HSE06 + SOC gives InxGa1−xAs (x = 0.375)/In0.1875Al0.25Ga0.5625P (substrate: In0.125Al0.875As(001)) an electron barrier from the first layer into the second of 0.454 eV, a hole barrier from the first layer into the second of 0.511 eV, a theoretical first layer's gap of 0.788 eV and a theoretical second layer's gap of 1.75 eV. r2SCAN+rVV10 with HSE06 band edges predicts that monolayer SnS on ZrSiSe (remark: this method failed a lab check: a barrier's change between two contacts, against spectra) has an electron barrier of 1.72 eV and a hole barrier of 0.413 eV. r2SCAN+rVV10 predicts that a hafnium carbide (100) [Fm-3m]/zinc sulfide (100) [F-43m] stack has a shortest distance across of 1.99 Å and an interface dipole of -0.635 eV. r2SCAN+rVV10 with HSE06 band edges gives aluminum phosphide (110) [F-43m] deposited on neodymium niobate (010) [C2/c] (remark: 4f levels left out) a valence offset (film less substrate) of 3.27 eV and a conduction offset (film less substrate) of 0.347 eV. r2SCAN+rVV10 with HSE06 band edges gives P42/mnm RuO2(101) on F-43m AlAs(100) (remark: this method failed a lab check: a barrier's change between two metals on one substrate) an electron barrier of 1.15 eV and a hole barrier of 0.827 eV. r2SCAN+rVV10 gives a cadmium fluoride (110) [Fm-3m]/AlInN2 (100) [Pmc21] [wurtzite (11-20)] stack a work of separation of 2.10 J/m², a shortest distance across of 1.74 Å and an interface dipole of -1.56 eV. r2SCAN+rVV10 predicts that SnCuSc [P63mc, #186] has a density of 6.67 g/cm³, an energy above competing phases of 12 meV/atom, a cohesive energy of 4.55 eV/atom and a states at Fermi level of 0.15 per eV per atom. r2SCAN+rVV10 with HSE06 band edges gives a bilayer with platinum diselenide on top of zirconium disulfide an electron barrier from the lower sheet into the upper of 0.821 eV. r2SCAN+rVV10 with HSE06 band edges gives calcium sulfate (100) [Cmcm] deposited on indium(III) selenide (10-10) [P61] a valence offset (film less substrate) of -2.94 eV and a conduction offset (film less substrate) of 3.41 eV. HSE06 + SOC predicts that InxGa1−xP (x = 0.1875)/ZnS1−xSex (x = 0.75) (substrate: In0.25Ga0.75P(110)) (remark: this method failed a lab check: barrier for electrons) has an electron barrier from the first layer into the second of -0.228 eV. r2SCAN+rVV10 with HSE06 band edges gives magnesium indium sulfide (100) [Fd-3m] deposited on platinum(II) sulfide (101) [P42/mmc] a valence offset (film less substrate) of -1.23 eV and a conduction offset (film less substrate) of -0.0674 eV. HSE06 + SOC predicts that In0.125Ga0.875As/In0.0625Al0.9375As on In0.125Ga0.875As(001) has an electron barrier from the first layer into the second of 0.382 eV, a hole barrier from the first layer into the second of 0.521 eV, a theoretical first layer's gap of 1.05 eV and a theoretical second layer's gap of 1.95 eV. r2SCAN+rVV10 with HSE06 band edges predicts that Fm-3m BaSe(100) on F-43m InSb(100) has a valence offset (film less substrate) of -1.71 eV and a conduction offset (film less substrate) of 0.873 eV. r²SCAN gives BeFe3Mn2 [P63/mmc, #194] a shear modulus of 70 GPa and a Young's modulus of 173 GPa. HSE06 + SOC predicts that cadmium telluride/CdxMg1−xTe (x = 0.3125) (substrate: CdTe(001)) has an electron barrier from the first layer into the second of 0.618 eV, a hole barrier from the first layer into the second of 0.429 eV, a theoretical first layer's gap of 1.27 eV and a theoretical second layer's gap of 2.31 eV. r2SCAN+rVV10 gives a xenon (110) [Fm-3m]/copper indium oxide (01-12) [R-3m] stack a work of separation of 0.226 J/m², a shortest distance across of 3.46 Å and an interface dipole of -0.562 eV.